Relaxed structures from a DFT study of an adatom of O on free-standing monolayer GeSe (puckered)

They can include metastable forms and reference structures, such as a clean host or a free molecule. Learned potentials proposed many of the starting structures, and made any amorphous part.

A slab (Ge50OSe50, charge +1, net moment 1 μB), relaxed in HSE06:
101
Lattice="18.9911 0 0 0 23.0254 0 0 0 19" pbc="T T F"
Ge 0.005 13.749 7.709
Ge 15.178 13.737 7.705
Ge 3.846 13.773 7.732
Ge 7.634 13.798 7.744
Ge 11.411 13.781 7.744
Ge 0.077 18.239 7.736
Ge 0.009 9.14 7.763
Ge 3.835 9.147 7.778
Ge 7.622 9.142 7.79
Ge 11.377 9.116 7.783
Ge 15.167 9.13 7.771
Se 1.928 12.041 7.798
Se 5.75 12.043 7.823
Se 13.276 12.012 7.804
Se 17.084 12.012 7.789
Se 9.526 12.051 7.823
Se 1.967 16.538 7.799
Se 1.924 7.421 7.931
Se 5.726 7.419 7.942
Se 13.278 7.389 7.932
Se 17.085 7.413 7.917
Se 17.057 16.638 7.877
Se 5.75 16.685 7.903
Ge 3.828 18.394 7.908
Se 17.089 21.159 7.876
Ge 15.209 0.017 8.028
Ge 7.55 4.447 8.01
Ge 11.364 4.481 7.959
Ge 3.801 4.571 8.016
Ge 15.211 4.582 7.986
Ge 0.02 4.693 7.999
Se 9.488 7.386 7.957
Se 9.542 16.78 8.007
Se 13.302 16.767 8.042
Ge 15.198 18.438 7.951
Ge 7.615 18.485 7.953
Ge 11.412 18.543 8.005
Ge 11.35 0.033 8.083
Se 13.316 2.803 8.083
Se 9.44 21.317 8.127
Se 13.293 21.322 8.083
Ge 7.484 0.006 8.152
Se 9.465 2.725 8.175
Se 5.623 2.756 8.229
Se 1.862 2.937 8.163
Se 17.168 2.95 8.155
Se 5.576 21.305 8.219
Ge 3.641 0.031 8.271
Se 1.766 21.295 8.394
Ge 18.782 22.912 9.014
Ge 17.268 20.229 10.054
Se 0.01 9.777 10.209
Se 3.822 9.785 10.228
Se 7.622 9.78 10.241
Se 11.393 9.761 10.235
Se 15.186 9.761 10.224
Se 0.006 14.273 10.186
Se 3.843 14.3 10.212
Se 7.638 14.332 10.22
Se 11.41 14.311 10.234
Se 15.185 14.257 10.189
Ge 1.915 11.513 10.266
Ge 5.73 11.516 10.288
Ge 9.514 11.51 10.289
Ge 13.285 11.491 10.272
Ge 17.089 11.498 10.259
Ge 1.933 15.995 10.254
Ge 17.087 15.978 10.33
Ge 5.73 16.073 10.345
Se 0.064 18.615 10.269
Se 15.301 0.592 10.433
Se 11.392 5.148 10.386
Se 7.592 5.169 10.424
Se 15.174 5.238 10.426
Ge 9.501 6.882 10.438
Ge 13.248 6.928 10.419
Ge 1.952 7.03 10.432
Ge 5.747 6.966 10.433
Ge 17.034 7.011 10.416
Ge 13.314 15.996 10.444
Ge 9.521 16.064 10.423
Se 3.816 18.738 10.393
Se 7.596 18.937 10.434
Se 11.413 0.496 10.548
Se 3.822 5.28 10.451
Se 18.987 5.314 10.476
Se 15.262 19.003 10.499
Se 11.441 19.068 10.469
Ge 13.294 20.885 10.544
Se 7.528 0.501 10.616
Ge 13.388 2.238 10.555
Ge 5.621 20.578 10.632
Ge 9.46 20.736 10.581
Se 3.608 0.604 10.687
O 0.057 1.795 10.671
Ge 5.577 2.239 10.722
Ge 9.465 2.213 10.656
Ge 1.694 2.645 10.73
Ge 17.41 2.624 10.711
Ge 1.869 20.472 10.754
Se 18.161 21.958 11.295
